Simulation summary

According to PET-OMAD, anharmonic (SCPH), static frequency at 300 K, on a structure that the potential relaxed and DFT didn't, orthorhombic Ca₂Ge (temperature: 300) has a lowest static optical phonon frequency at Γ (SCPH, ML potential, 300 K) of 74 cm⁻¹.
According to PET-OMAD, anharmonic (SCPH), static frequency at 300 K, on a structure that the potential relaxed and DFT didn't, Ba3GeO5 (I4/mcm) (temperature: 300) has a lowest static optical phonon frequency at Γ (SCPH, ML potential, 300 K) of 48 cm⁻¹.
At the PET-OMat, anharmonic (SCPH), static frequency at 300 K, on a structure that the potential relaxed and DFT didn't level, Al₁₆CoHf₁₅Ti₁₆ (P3̄m1, trigonal) (temperature: 300) shows a lowest static optical phonon frequency at Γ (SCPH, ML potential, 300 K) of 32 cm⁻¹.
At the PET-OMAD, anharmonic (SCPH), static frequency at 300 K, on a structure that the potential relaxed and DFT didn't level, CHf₂N₄ (P3̄m1, trigonal) (temperature: 300) shows a lowest static optical phonon frequency at Γ (SCPH, ML potential, 300 K) of 113 cm⁻¹.
At the PET-OMat, anharmonic (SCPH), static frequency at 300 K, on a structure that the potential relaxed and DFT didn't level, fergusonite LuNbO₄ (temperature: 300) shows a lowest static optical phonon frequency at Γ (SCPH, ML potential, 300 K) of 104 cm⁻¹.
At the PET-MAD, anharmonic (SCPH), static frequency at 300 K, on a structure that the potential relaxed and DFT didn't level, GeN₂Ti₃ (P6₃/mmc, hexagonal) (temperature: 300) shows a lowest static optical phonon frequency at Γ (SCPH, ML potential, 300 K) of 80 cm⁻¹.
At the PET-OMAD, anharmonic (SCPH), static frequency at 300 K, on a structure that the potential relaxed and DFT didn't level, CuO₆Y₃ (P1̄, triclinic) (temperature: 300) shows a lowest static optical phonon frequency at Γ (SCPH, ML potential, 300 K) of 103 cm⁻¹.